Computed values

Within r2SCAN+U, Rb2Mn3O4 (space group C2/c) is found to have a shear modulus of 25.0 GPa, a Young's modulus of 64.5 GPa, a Poisson ratio of 0.29, a density of 4.47 g/cm³, a hydrostatic bulk modulus of 51.1 GPa and a universal anisotropy index of 0.31. Lu4(Te4O10)(SO4)4 (space group P-1) was studied in DFT-r2SCAN, where its electrons per atom (filled shells, Lu 5d) equals 1.2, its band centre from the valence band top (filled shells, Lu 5d) equals -3.65 eV, its electrons per atom (filled shells, Lu 4f) equals 14, its band centre from the valence band top (filled shells, Lu 4f) equals -1.75 eV, its electrons per atom (filled shells, Te 5s) equals 1.4 and its band centre from the valence band top (filled shells, Te 5s) equals -7.66 eV. SrLaAgAu (space group Amm2) was studied in DFT-r2SCAN, where its electrons per atom (filled shells, Au 5d) equals 9.7 and its band centre from the Fermi level (filled shells, Au 5d) equals -4.83 eV. Within DFT-r2SCAN, Cm3Re2O10 (space group C2/m) is found to have a sizes of spin moments (with spin-orbit coupling, Cm) of 6.23 μB and a sizes of spin moments (with spin-orbit coupling, Re) of 0.16 μB. Be2MnF6 (space group C2/c) was studied in r2SCAN+U shifted to the HSE06 gap, where its onset of direct absorption at 1 per μm equals 8.20 eV, its calculated onset above band gap equals 2.04 eV, its onset of direct absorption at 10 per μm equals 9.84 eV, its direct absorption at 589 nm equals 0.00 per μm and its efficiency of an ideal solar cell 0.5 μm thick by direct absorption equals 0.0 %. Within DFT-r2SCAN, SrMg2MnH8 (space group P-3m1) is found to have a net magnetic moment of 0.00 μB/atom. MoO3 (space group Pna21) was studied in DFT-r2SCAN, where its gap slope with pressure equals 24.8 meV/GPa, its calculated gap slope with log volume equals -0.67 eV, its calculated least direct gap slope with log volume equals -1.12 eV and its hydrostatic bulk modulus equals 26.8 GPa. Sc5Re2C7 (space group Cmmm) was studied in DFT-r2SCAN, where its colour CIELAB (L*) equals 71, its colour CIELAB (a*) equals 2, its colour CIELAB (b*) equals -1 and its colour CIELAB (C*) equals 2. Within DFT-r2SCAN, V12AlGe3 (space group Pmmm) is found to have a field gradient Vzz (Al) of 0.16 ×10²¹ V/m², a field gradient's asymmetry (Al) of 0.34, a quadrupole coupling size (Al) of 0.578 MHz and a highest NQR line (Al) of 0.170 MHz. Within DFT-r2SCAN, LaMgSi (space group P4/nmm) is found to have a mean Bader charge (La) of 1.15 e, a mean Bader charge (Mg) of 1.49 e and a mean Bader charge (Si) of -2.64 e. Within r2SCAN+U+rVV10, CsRbCoI4 (space group P2_1/m) is found to have a formation energy of -1.16 eV/atom. Ca2AuAl3 (space group P6_3/mmc) was studied in DFT-r2SCAN, where its bulk modulus equals 72 GPa.